Relaxed structures from a DFT study of ZnEt2 adsorbed on fluorinated α-Al2O3(0001), with 5.1 terminal F and 5.1 bridging F per nm²

They can include metastable forms and reference structures, such as a clean host or a free molecule. Learned potentials proposed many of the starting structures, and made any amorphous part.

A slab (Al56C4F28H10O70Zn), relaxed in r2SCAN+rVV10 with the first 42 atoms held:
169
Lattice="12.5758 0 0 -6.2879 10.891 0 0 0 35" pbc="T T F"
F 8.126 1.446 5.001
F 3.639 3.002 5.001
F -0.848 4.56 5
F 7.23 6.113 5.001
F 2.74 7.672 5
F -1.755 9.225 5
F 6.331 10.783 5
Al 0.031 0.167 6.603
Al 8.114 1.724 6.604
Al 3.624 3.28 6.603
Al -0.867 4.836 6.604
Al 7.217 6.391 6.604
Al 2.726 7.947 6.604
Al -1.766 9.503 6.603
F 8.436 0.029 7.319
F 3.944 1.585 7.319
F -0.547 3.14 7.318
F 7.538 4.697 7.318
F 3.046 6.253 7.318
F -1.444 7.808 7.318
F 6.639 9.364 7.318
O 11.106 0.622 7.385
O 1.325 1.072 7.357
O 6.614 2.178 7.385
O 9.409 2.628 7.357
O 2.123 3.734 7.385
O 4.918 4.184 7.357
O -2.368 5.29 7.385
O 0.427 5.74 7.357
O 5.716 6.846 7.385
O -4.065 7.295 7.357
O 1.225 8.402 7.385
O 4.02 8.852 7.357
O -3.267 9.957 7.385
O -0.472 10.407 7.357
Al 5.508 1.033 8.221
Al 1.017 2.589 8.221
Al 9.102 4.145 8.221
Al 4.61 5.701 8.221
Al 0.118 7.257 8.221
Al -4.372 8.813 8.221
Al 3.712 10.369 8.221
Al 2.66 0.468 8.545
Al 10.747 2.024 8.544
Al 6.256 3.58 8.539
Al 1.762 5.137 8.543
Al -2.725 6.694 8.541
Al 5.357 8.252 8.541
Al 0.868 9.807 8.544
O 4.289 0.108 9.471
O 6.812 0.528 9.487
O 9.611 0.898 9.465
O -0.203 1.666 9.471
O 2.321 2.079 9.488
O 5.118 2.456 9.467
O 7.878 3.228 9.456
O 10.41 3.643 9.481
O 0.628 4.011 9.471
O 3.39 4.774 9.468
O 5.913 5.192 9.486
O 8.713 5.572 9.465
O -1.099 6.335 9.469
O 1.423 6.751 9.489
O 4.221 7.121 9.465
O 6.985 7.889 9.467
O -3.066 8.306 9.489
O -0.269 8.68 9.47
O 2.492 9.443 9.467
O 5.019 9.857 9.489
O -4.764 10.234 9.472
Al 0.008 0.01 10.311
Al 8.103 1.573 10.297
Al 3.606 3.115 10.289
Al -0.884 4.675 10.297
Al 7.2 6.234 10.285
Al 2.713 7.791 10.292
Al -1.779 9.346 10.297
Al 5.384 1.023 10.822
Al 0.869 2.579 10.83
Al 8.974 4.147 10.81
Al 4.477 5.696 10.811
Al -0.011 7.258 10.82
Al -4.506 8.812 10.819
Al 3.576 10.368 10.832
O 8.35 0.14 11.639
O 11.161 0.503 11.627
O 6.662 2.068 11.629
O 9.179 2.511 11.614
O 2.167 3.622 11.633
O 7.46 4.81 11.64
O -2.32 5.19 11.628
O 2.963 6.355 11.644
O 5.769 6.732 11.62
O 1.271 8.297 11.64
O 3.795 8.703 11.646
O -3.22 9.846 11.634
O 1.101 0.925 11.656
O 3.866 1.691 11.652
O -0.638 3.246 11.664
O 4.693 4.041 11.654
O 0.205 5.598 11.65
O 8.292 7.156 11.653
O -1.522 7.92 11.658
O 6.564 9.467 11.664
O -0.69 10.262 11.66
Al 2.719 0.566 12.572
Al 10.771 2.107 12.62
Al 6.334 3.67 12.556
Al 1.827 5.236 12.566
Al -2.656 6.794 12.58
Al 5.421 8.344 12.573
Al 0.966 9.916 12.608
Al 7.997 1.559 12.897
Al 3.476 3.105 12.881
Al -1.016 4.672 12.886
Al 7.082 6.22 12.869
Al 2.575 7.798 12.885
Al -1.905 9.345 12.888
Al 6.126 10.883 12.919
O 6.859 0.429 13.738
F 9.556 1.142 13.674
O 2.375 1.971 13.738
O 5.979 5.074 13.726
O 1.487 6.635 13.736
F 4.168 7.177 13.729
O -3.019 8.204 13.748
O -0.414 1.523 13.769
F 5.037 2.569 13.811
O 7.653 3.087 13.752
O 10.46 3.561 13.752
F 0.557 4.128 13.81
O 3.164 4.614 13.777
F 8.639 5.681 13.803
O -1.312 6.196 13.762
O 6.757 7.711 13.769
F -0.35 8.791 13.828
O 2.291 9.293 13.797
O 5.07 9.709 13.769
F -4.844 10.339 13.827
O -2.227 10.854 13.767
Al 4.472 5.532 14.437
Al 5.357 0.877 14.502
Al 0.871 2.432 14.502
Al 8.948 3.978 14.509
Al -0.015 7.1 14.503
Al -4.536 8.649 14.488
Al 3.636 9.897 14.85
F 3.797 8.408 15.868
H 10.601 1.158 16.029
H 8.081 1.44 15.965
F 5.305 1.137 16.115
F 0.87 2.688 16.116
F 8.894 4.272 16.118
F 4.543 5.853 16.075
F 0.003 7.34 16.121
F -4.689 8.828 16.114
C 9.941 0.324 16.294
C 8.583 0.876 16.755
H 7.891 0.083 17.049
Zn 4.973 7.702 17.156
H 4.142 10.742 17.157
H 7.726 6.386 17.425
H 8.682 1.556 17.604
H 6.547 5.285 18.13
C 7.103 6.208 18.302
C 6.185 7.393 18.601
H 6.753 8.313 18.746
H 7.78 6.028 19.141
H 5.588 7.225 19.5

A slab (Al56C4F28H10O70Zn), relaxed in r2SCAN+rVV10 with the first 42 atoms held:
169
Lattice="12.5758 0 0 -6.2879 10.891 0 0 0 35" pbc="T T F"
F 8.126 1.446 5.001
F 3.639 3.002 5.001
F -0.848 4.56 5
F 7.23 6.113 5.001
F 2.74 7.672 5
F -1.755 9.225 5
F 6.331 10.783 5
Al 0.031 0.167 6.603
Al 8.114 1.724 6.604
Al 3.624 3.28 6.603
Al -0.867 4.836 6.604
Al 7.217 6.391 6.604
Al 2.726 7.947 6.604
Al -1.766 9.503 6.603
F 8.436 0.029 7.319
F 3.944 1.585 7.319
F -0.547 3.14 7.318
F 7.538 4.697 7.318
F 3.046 6.253 7.318
F -1.444 7.808 7.318
F 6.639 9.364 7.318
O 11.106 0.622 7.385
O 1.325 1.072 7.357
O 6.614 2.178 7.385
O 9.409 2.628 7.357
O 2.123 3.734 7.385
O 4.918 4.184 7.357
O -2.368 5.29 7.385
O 0.427 5.74 7.357
O 5.716 6.846 7.385
O -4.065 7.295 7.357
O 1.225 8.402 7.385
O 4.02 8.852 7.357
O -3.267 9.957 7.385
O -0.472 10.407 7.357
Al 5.508 1.033 8.221
Al 1.017 2.589 8.221
Al 9.102 4.145 8.221
Al 4.61 5.701 8.221
Al 0.118 7.257 8.221
Al -4.372 8.813 8.221
Al 3.712 10.369 8.221
Al 2.664 0.473 8.54
Al 10.749 2.028 8.543
Al 6.253 3.58 8.545
Al 1.763 5.136 8.544
Al -2.726 6.692 8.54
Al 5.356 8.248 8.543
Al 0.868 9.806 8.541
O 4.289 0.11 9.467
O 6.815 0.526 9.488
O 9.611 0.9 9.469
O -0.202 1.664 9.466
O 2.323 2.079 9.487
O 5.117 2.455 9.471
O 7.883 3.221 9.47
O 10.406 3.64 9.487
O 0.628 4.01 9.465
O 3.391 4.779 9.469
O 5.915 5.192 9.488
O 8.712 5.568 9.469
O -1.105 6.339 9.459
O 1.426 6.754 9.482
O 4.221 7.123 9.472
O 6.984 7.886 9.469
O -3.07 8.303 9.487
O -0.27 8.682 9.465
O 2.494 9.446 9.469
O 5.017 9.862 9.488
O -4.761 10.233 9.464
Al 0.019 0.013 10.285
Al 8.101 1.567 10.297
Al 3.602 3.123 10.308
Al -0.88 4.684 10.299
Al 7.199 6.227 10.292
Al 2.708 7.786 10.297
Al -1.782 9.346 10.288
Al 5.376 1.033 10.821
Al 0.885 2.59 10.83
Al 8.976 4.137 10.823
Al 4.463 5.693 10.829
Al -0.01 7.258 10.812
Al -4.504 8.806 10.812
Al 3.579 10.368 10.818
O 11.151 0.517 11.634
O 1.102 0.924 11.647
O 6.664 2.069 11.629
O -0.632 3.25 11.637
O 2.182 3.617 11.625
O -2.32 5.178 11.633
O 0.197 5.62 11.619
O 5.762 6.735 11.636
O -1.523 7.921 11.646
O 1.273 8.302 11.628
O 6.557 9.466 11.645
O -3.216 9.842 11.623
O -0.692 10.265 11.647
O 8.36 0.14 11.655
O 3.867 1.693 11.658
O 9.19 2.483 11.659
O 4.696 4.042 11.654
O 7.459 4.803 11.655
O 2.955 6.358 11.665
O 8.289 7.154 11.66
O 3.798 8.71 11.651
Al 2.738 0.569 12.572
Al 10.837 2.138 12.594
Al 6.31 3.675 12.581
Al 1.791 5.216 12.623
Al -2.646 6.782 12.564
Al 5.418 8.345 12.567
Al 0.934 9.909 12.58
Al 12.453 0.013 12.87
Al 7.968 1.562 12.889
Al 3.448 3.112 12.913
Al -0.981 4.668 12.902
Al 7.072 6.218 12.884
Al 2.574 7.782 12.886
Al -1.898 9.34 12.875
O 6.858 0.421 13.736
O 10.46 3.535 13.74
F 0.582 4.231 13.672
O 5.97 5.087 13.741
O -3.002 8.191 13.74
O 5.081 9.748 13.736
F -4.822 10.303 13.739
F 9.531 1.01 13.827
O -0.414 1.508 13.783
O 2.373 1.948 13.764
F 5.042 2.574 13.806
O 7.659 3.074 13.768
O 3.181 4.636 13.772
F 8.633 5.68 13.818
O -1.328 6.194 13.759
O 1.476 6.67 13.753
F 4.151 7.241 13.812
O 6.761 7.73 13.781
F -0.345 8.79 13.807
O 2.279 9.304 13.764
O -2.223 10.838 13.759
Al -4.512 8.659 14.435
Al 8.958 3.986 14.501
Al 4.466 5.545 14.505
Al -0.034 7.085 14.515
Al 3.575 10.211 14.496
Al 5.352 0.864 14.553
Al 0.928 2.108 14.784
F 1.119 0.707 15.868
F 0.807 3.252 15.969
F 8.908 4.228 16.118
F 4.497 5.805 16.12
F -0.096 7.384 16.123
F -4.492 9.009 16.08
F 3.598 10.44 16.118
C 5.229 0.977 16.475
H 4.259 1.419 16.748
H -1.651 9.758 16.719
H 5.977 1.656 16.898
H 0.068 10.03 16.883
C -0.908 10.469 17.101
Zn -4.478 10.7 17.38
H -1.012 10.484 18.188
H -3.228 9.702 19.238
C -3.932 10.537 19.208
H 3.85 1.24 19.264
C 2.96 0.916 19.805
H 2.254 1.746 19.797
H -4.821 10.224 19.762
H 3.254 0.745 20.844

A slab (Al56C4F28H10O70Zn), relaxed in r2SCAN+rVV10 with the first 42 atoms held:
169
Lattice="12.5758 0 0 -6.2879 10.891 0 0 0 35" pbc="T T F"
F 8.126 1.446 5.001
F 3.639 3.002 5.001
F -0.848 4.56 5
F 7.23 6.113 5.001
F 2.74 7.672 5
F -1.755 9.225 5
F 6.331 10.783 5
Al 0.031 0.167 6.603
Al 8.114 1.724 6.604
Al 3.624 3.28 6.603
Al -0.867 4.836 6.604
Al 7.217 6.391 6.604
Al 2.726 7.947 6.604
Al -1.766 9.503 6.603
F 8.436 0.029 7.319
F 3.944 1.585 7.319
F -0.547 3.14 7.318
F 7.538 4.697 7.318
F 3.046 6.253 7.318
F -1.444 7.808 7.318
F 6.639 9.364 7.318
O 11.106 0.622 7.385
O 1.325 1.072 7.357
O 6.614 2.178 7.385
O 9.409 2.628 7.357
O 2.123 3.734 7.385
O 4.918 4.184 7.357
O -2.368 5.29 7.385
O 0.427 5.74 7.357
O 5.716 6.846 7.385
O -4.065 7.295 7.357
O 1.225 8.402 7.385
O 4.02 8.852 7.357
O -3.267 9.957 7.385
O -0.472 10.407 7.357
Al 5.508 1.033 8.221
Al 1.017 2.589 8.221
Al 9.102 4.145 8.221
Al 4.61 5.701 8.221
Al 0.118 7.257 8.221
Al -4.372 8.813 8.221
Al 3.712 10.369 8.221
Al 2.66 0.469 8.546
Al 10.747 2.025 8.544
Al 6.256 3.58 8.539
Al 1.763 5.136 8.543
Al -2.725 6.694 8.541
Al 5.357 8.252 8.541
Al 0.868 9.807 8.544
O 4.289 0.108 9.472
O 6.812 0.528 9.486
O 9.611 0.899 9.464
O -0.202 1.666 9.47
O 2.321 2.079 9.489
O 5.118 2.456 9.468
O 7.878 3.228 9.456
O 10.41 3.644 9.48
O 0.628 4.011 9.471
O 3.39 4.774 9.468
O 5.913 5.192 9.487
O 8.713 5.572 9.466
O -1.099 6.335 9.47
O 1.423 6.75 9.489
O 4.221 7.121 9.465
O 6.985 7.889 9.468
O -3.066 8.306 9.49
O -0.27 8.68 9.47
O 2.492 9.443 9.466
O 5.019 9.857 9.488
O -4.764 10.234 9.473
Al 0.008 0.011 10.311
Al 8.104 1.573 10.295
Al 3.607 3.116 10.29
Al -0.884 4.675 10.296
Al 7.199 6.234 10.287
Al 2.712 7.791 10.29
Al -1.779 9.346 10.298
Al 5.385 1.024 10.823
Al 0.871 2.58 10.829
Al 8.974 4.148 10.81
Al 4.478 5.696 10.812
Al -0.012 7.257 10.82
Al -4.506 8.812 10.82
Al 3.577 10.368 10.831
O 8.35 0.139 11.636
O 11.162 0.505 11.623
O 6.662 2.068 11.63
O 9.179 2.511 11.613
O 2.168 3.622 11.634
O 7.461 4.81 11.643
O -2.32 5.191 11.628
O 2.963 6.354 11.643
O 5.768 6.733 11.622
O 1.271 8.295 11.637
O 3.795 8.703 11.645
O -3.219 9.847 11.637
O 1.102 0.926 11.657
O 3.867 1.691 11.654
O -0.637 3.247 11.663
O 4.694 4.041 11.655
O 0.205 5.598 11.651
O 8.292 7.157 11.656
O -1.522 7.92 11.659
O 6.563 9.467 11.666
O -0.69 10.262 11.661
Al 2.72 0.567 12.575
Al 10.773 2.109 12.616
Al 6.335 3.67 12.559
Al 1.827 5.234 12.567
Al -2.656 6.795 12.581
Al 5.419 8.347 12.577
Al 0.967 9.914 12.605
Al 7.999 1.559 12.895
Al 3.478 3.106 12.883
Al -1.016 4.673 12.886
Al 7.081 6.221 12.872
Al 2.575 7.794 12.882
Al -1.904 9.346 12.891
Al 6.126 10.885 12.917
O 6.868 0.426 13.738
F 9.562 1.138 13.663
O 2.376 1.972 13.74
O 10.46 3.561 13.75
O 5.979 5.074 13.729
O 1.486 6.633 13.736
F 4.167 7.18 13.73
O -3.019 8.205 13.75
O -0.415 1.525 13.768
F 5.038 2.568 13.816
O 7.654 3.083 13.754
F 0.557 4.128 13.811
O 3.166 4.615 13.778
F 8.638 5.68 13.809
O -1.313 6.196 13.763
O 6.755 7.715 13.772
F -0.351 8.79 13.829
O 2.288 9.286 13.791
O 5.064 9.718 13.768
F -4.843 10.342 13.824
O -2.223 10.855 13.771
Al 4.472 5.535 14.444
Al 5.366 0.876 14.501
Al 0.871 2.432 14.502
Al 8.948 3.974 14.511
Al -0.014 7.099 14.503
Al -4.537 8.653 14.487
Al 3.621 9.907 14.842
F 3.841 8.438 15.865
H 10.443 1.198 16.028
F 5.357 1.128 16.117
F 0.865 2.679 16.118
F 8.892 4.248 16.123
F 4.542 5.864 16.078
F 0.004 7.335 16.121
F -4.693 8.848 16.112
H 8.764 0.791 16.234
C 9.775 0.36 16.258
Zn 5.007 7.742 17.168
H 7.778 6.431 17.372
C 3.782 10.756 17.68
H 4.808 10.378 17.771
H 3.102 9.954 17.982
H 6.62 5.297 18.058
C 7.166 6.222 18.25
H 9.973 0.66 18.424
C 6.238 7.388 18.586
H 6.797 8.31 18.751
H 7.854 6.029 19.077
H 5.651 7.192 19.486

A slab (Al56F28O70), relaxed in r2SCAN+rVV10 with the first 42 atoms held:
154
Lattice="12.5758 0 0 -6.2879 10.891 0 0 0 28" pbc="T T F"
F 8.126 1.446 5.001
F 3.639 3.002 5.001
F -0.848 4.56 5
F 7.23 6.113 5.001
F 2.74 7.672 5
F -1.755 9.225 5
F 6.331 10.783 5
Al 0.031 0.167 6.603
Al 8.114 1.724 6.604
Al 3.624 3.28 6.603
Al -0.867 4.836 6.604
Al 7.217 6.391 6.604
Al 2.726 7.947 6.604
Al -1.766 9.503 6.603
F 8.436 0.029 7.319
F 3.944 1.585 7.319
F -0.547 3.14 7.318
F 7.538 4.697 7.318
F 3.046 6.253 7.318
F -1.444 7.808 7.318
F 6.639 9.364 7.318
O 11.106 0.622 7.385
O 1.325 1.072 7.357
O 6.614 2.178 7.385
O 9.409 2.628 7.357
O 2.123 3.734 7.385
O 4.918 4.184 7.357
O -2.368 5.29 7.385
O 0.427 5.74 7.357
O 5.716 6.846 7.385
O -4.065 7.295 7.357
O 1.225 8.402 7.385
O 4.02 8.852 7.357
O -3.267 9.957 7.385
O -0.472 10.407 7.357
Al 5.508 1.033 8.221
Al 1.017 2.589 8.221
Al 9.102 4.145 8.221
Al 4.61 5.701 8.221
Al 0.118 7.257 8.221
Al -4.372 8.813 8.221
Al 3.712 10.369 8.221
Al 2.659 0.471 8.543
Al 10.754 2.029 8.54
Al 6.252 3.582 8.545
Al 1.762 5.138 8.544
Al -2.726 6.692 8.537
Al 5.356 8.248 8.542
Al 0.87 9.803 8.54
O 4.293 0.109 9.479
O 6.811 0.531 9.497
O 9.616 0.9 9.463
O -0.199 1.663 9.463
O 2.336 2.073 9.496
O 5.113 2.452 9.484
O 7.876 3.212 9.475
O 10.406 3.64 9.485
O 0.63 4.008 9.462
O 3.391 4.779 9.47
O 5.915 5.187 9.487
O 8.712 5.563 9.46
O -1.105 6.344 9.451
O 1.427 6.759 9.474
O 4.221 7.121 9.467
O 6.983 7.886 9.463
O -3.071 8.303 9.484
O -0.273 8.694 9.473
O 2.493 9.449 9.467
O 5.015 9.861 9.485
O -4.76 10.232 9.465
Al 0.015 0.008 10.295
Al 8.119 1.56 10.285
Al 3.598 3.136 10.319
Al -0.876 4.688 10.302
Al 7.2 6.23 10.287
Al 2.711 7.785 10.294
Al -1.795 9.339 10.295
Al 5.373 1.033 10.801
Al 0.874 2.585 10.831
Al 8.99 4.14 10.816
Al 4.463 5.694 10.832
Al -0.01 7.259 10.807
Al -4.511 8.804 10.817
Al 3.591 10.362 10.819
O 8.357 0.145 11.648
O 11.153 0.513 11.63
O 1.098 0.919 11.635
O 9.189 2.482 11.647
O -0.633 3.253 11.632
O 2.18 3.607 11.616
O 7.472 4.81 11.635
O -2.315 5.181 11.626
O 0.198 5.629 11.598
O 5.763 6.729 11.623
O 8.287 7.148 11.639
O -1.526 7.923 11.637
O 1.278 8.302 11.615
O 3.8 8.703 11.642
O 6.547 9.465 11.631
O -3.207 9.844 11.62
O 3.902 1.661 11.748
O 6.631 2.058 11.683
O 4.694 4.025 11.661
O 2.953 6.356 11.657
O -0.687 10.296 11.705
Al 6.337 3.716 12.54
Al 2.671 0.54 12.59
Al 10.871 2.132 12.617
Al 1.776 5.235 12.626
Al -2.658 6.771 12.57
Al 5.426 8.341 12.573
Al 0.963 9.882 12.569
Al 8.027 1.586 12.874
Al 3.365 3.109 12.939
Al -0.979 4.669 12.91
Al 7.077 6.236 12.885
Al 2.589 7.781 12.885
Al -1.924 9.283 12.885
Al 6.159 10.886 12.895
F 0.585 4.284 13.641
O 10.448 3.538 13.729
O 5.969 5.083 13.718
O 1.475 6.69 13.743
O -3.035 8.171 13.718
O 2.289 9.311 13.745
O 5.063 9.736 13.733
F -4.809 10.26 13.699
O 6.929 0.425 13.78
F 9.54 1.014 13.812
O -0.41 1.497 13.777
O 2.355 1.911 13.776
O 7.653 3.08 13.755
O 3.178 4.647 13.762
F 8.633 5.673 13.8
O -1.325 6.202 13.751
F 4.15 7.234 13.806
O 6.757 7.739 13.756
F -0.341 8.797 13.79
O -2.265 10.771 13.825
Al 5.337 0.899 14.037
F 4.99 2.58 14.008
Al 8.956 3.988 14.513
Al 4.47 5.543 14.506
Al -0.031 7.078 14.532
Al -4.522 8.622 14.54
Al 3.579 10.206 14.521
Al 0.93 1.927 14.922
F 1.103 0.553 15.848
F 0.789 3.261 15.881
F 8.877 4.209 16.124
F 4.505 5.766 16.118
F -0.08 7.437 16.12
F 3.491 10.476 16.123
F -4.456 8.656 16.161
